Calculated properties

crystal & system & method & remark & isotropic ²⁷Al hyperfine coupling a [MHz] & axial ²⁷Al hyperfine coupling b (A∥ = a + 2b) [MHz] \\
\hline
α-Al₂O₃ & point defect Nᵢ, charge 0, spin 1/2, about C1 symmetry, nucleus: Al with 5 O at 1.80 to 2.00 Å and 1 N at 2.04 Å, 2.04 Å from the atom with the most spin & PBEsol on HSE06 geometries & the isotropic part lacks core polarization & 55.3 & 6.94 \\
AlN & point defect Cl_N, charge -1, spin 1/2, about Cs symmetry, nucleus: Al with 3 N at 1.89 to 1.99 Å and 1 Cl at 2.31 Å, with the most spin & r²SCAN on HSE06 geometries & the isotropic part lacks core polarization & 108 & 10.6 \\